r2SCAN meta-GGA gives the (110) surface of V2NiCu in P4/mmm (7.0 Å film) a work function of 4.3 eV.
DFT (PBEsol) gives a (100) film of BaCuGe3 (about 9 Å thick (on the ordered crystal's own axes), with Pt for the outermost Cu) a work function of 3.8 eV.
HSE06+D3(BJ) predicts that neutral antisite tin on the tellurium sublattice (site 2 of 2) in Sn4S3Se3Te2 in Pm, monoclinic (24-atom supercell, elemental reference states) (remark: doubtful: it includes the strain energy of another functional's geometry) has a defect formation energy of 0.3 eV.
r2SCAN+SOC gives the (100) surface of CaRhBi2 in P4/nmm (9.0 Å film) a work function of 3.7 eV.
rVV10 gives a sheet of Pt3TeS4Se in R3 (2 layers) (remark: doubtful) an electron affinity of 4.3 eV.
DFT (PBEsol) predicts that neutral antisite germanium on the silicon sublattice in Ge3Si in P21/m, monoclinic (32-atom supercell, Ge-rich conditions) has a defect formation energy of 0.1 eV.
r2SCAN+SOC predicts that Ge3Te4 in C2/m, monoclinic (remark: doubtful: it includes the strain energy of another functional's geometry) has an energy of formation of 0.0 eV/atom.
DFT (PBEsol) gives Y4GeBiSe2 in P2/m, monoclinic a density of states within about 0.4 eV of the Fermi level of 0.286 states/eV per atom.
r2SCAN+SOC predicts that a zirconium substitutional on tantalum (12-fold site) in Ta7Cu6 in R-3m, rhombohedral (site fraction 1/28) has a density of states within about 0.4 eV of the Fermi level of 0.727 states/eV per atom.
HSE06 hybrid DFT gives Sn2Ge3SiN8 in Imm2, orthorhombic a computed widest gap near the Fermi level of 2.291 eV and a computed gap between filled and empty levels of 2.291 eV.
HISS predicts that Co2ZnGe(110) surface in P4/mmm, tetragonal (10.0-Å-thick slab) has a density of states within about 0.2 eV of the Fermi level of 0.383 states/eV per atom.
PBEsol0 gives Au substituting for Hg (next to 4 Se) in Cs2Hg3Se4 in C2/m (1 in 12) a net spin moment of the cell of 1 μB and a largest spin moment on one atom of 0.200 μB.